## SnHfSi2O8 in Cmm2, No. 35
TASK results
calculated band gap: 4.3 eV

## Cd3Hg2S4Te in Imm2, at 1 GPa
N12 results
volume: 26 Å³/atom

## V4GaPb in P4/mmm, No. 123
DFT (PBEsol) results
bulk modulus: 155 GPa

## Mg2WO5 in Cmcm, No. 63
DFT (PBEsol) results
formation energy: -2.5 eV/atom

## Pt3Ag2Cu in P-3m1, No. 164, -2% uniaxial strain along [11-20]
PET-MAD-S 1.6 (machine-learned potential) results
energy relative to the unstrained cell: 4.716 meV/atom
uniaxial stress, positive in tension: -5.239 GPa

## TiAs2O6F2 in P-3m1, No. 164, on the lattice of HfAs2O6F2
rVV10 results
calculated band gap: 2.0 eV

## BaAu3Ag2 in P6/mmm
MACE-MPA-0 (machine-learned potential) results
lowest optical phonon at the zone centre (negative if imaginary): 25.43 cm⁻¹

## ScTaAu8 in P4/m, No. 83
DFT (PBEsol) results
transverse speed of sound in a polycrystal: 1.699 km/s
elastic Debye temperature: 221.6 K

## In3Ga2B2Bi7 in R3m, No. 160
r2SCAN meta-GGA results
volume: 32 Å³/atom

## Co2Al3 in P-3m1, No. 164
DFT (PBEsol) results
formation energy: -0.4 eV/atom

## Mg2ZrGeN4 in Pmn21
DFT (PBEsol) results
remark: doubtful
hole mass (harmonic mean over directions): 1.782 m_e

## TiIrSi in P-62m
optB88-vdW results
formation energy: -0.9 eV/atom

## ZrTi2W in P4/mmm
DFT-LDA results
density of states within about 0.2 eV of the Fermi level: 1.549 states/eV per atom
mean Fermi velocity: 3.137 10⁵ m/s

## In2CCl2 in P-3m1, No. 164
PET-MAD-S 1.6 (machine-learned potential) results
shear modulus (Hill average): 17.51 GPa
Young's modulus (Hill average): 44.11 GPa
elastic constant C11: 127.3 GPa
elastic constant C12: 37.50 GPa
elastic constant C13: 4.86 GPa
elastic constant C33: 23.35 GPa

## PbZn3Te4 in P-43m, No. 215
AM05+U results
remark: without LO-TO splitting
highest zone-center phonon: 156 cm-1

## Ag3Al in Cmmm, No. 65, on the lattice of Zn3Al
optPBE-vdW results
calculated band gap: 0.0 eV

## RbLi2AsBr6 in R-3, No. 148
r2SCAN meta-GGA results
hole mass (harmonic mean over directions): 2.534 m_e

## Ga4As3Sb in R3m, No. 160
r2SCAN meta-GGA results
formation energy: -0.4 eV/atom

## LaSiAl3 in I4mm, No. 107
PET-MAD-S 1.6 (machine-learned potential) results
remark: without LO-TO splitting
highest zone-center phonon: 367 cm-1

## AgY2 in P4/mmm
r2SCAN meta-GGA results
formation energy: -0.2 eV/atom

## Ce2FeCo3P4 in C222, No. 21
DFT (PBEsol) results
density of states within about 0.4 eV of the Fermi level: 1.367 states/eV per atom
spin polarisation near the Fermi level: 3.78 %
shear modulus (Hill average): 83.98 GPa
Young's modulus (Hill average): 207.5 GPa
highest zone-centre vibration of the computed cell: 378.1 cm⁻¹
largest spin moment on one atom: 0.651 μB

## Si3C in Imm2, No. 44
GFN1-xTB (tight binding) results
volume: 16 Å³/atom

## CaNi3 in R-3m, No. 166
DFT (PBEsol) results
lowest optical phonon at the zone centre (negative if imaginary): 97.99 cm⁻¹

## Li2SrGeSe2S2 in Fmm2, No. 42
AM05 results
volume: 22 Å³/atom